hybrid DFT (HSE06) run on beta-Si₃N₄ in P6₃/m, iridium in an interstitial position, charge +2, spin 1/2, about Ci symmetry, nucleus: Ir with 6 N at 2.26 to 2.54 Å, part of the defect and with the most spin (remark: transition-metal guests' couplings missed their lab check; much of the isotropic part may be the PAW potential's error; the PAW potential made test molecules' isotropic parts too large; the orbital term is left out, and may be large; the isotropic part lacks core polarization; in a test radical the isotropic part was over 25% off the all-electron value) finished: isotropic ¹⁹³Ir hyperfine coupling a = 12.8 MHz
PBEsol on HSE06 geometries run on rutile SnO₂, tin-site iridium, charge +2, spin 1/2, about D2h symmetry, nucleus: Ir with 6 O at 1.87 to 1.95 Å, part of the defect and with the most spin (remark: transition-metal guests' couplings missed their lab check; much of the isotropic part may be the PAW potential's error; the PAW potential made test molecules' isotropic parts too large; the orbital term is left out, and may be large; the isotropic part lacks core polarization) finished: isotropic ¹⁹³Ir hyperfine coupling a = -55.2 MHz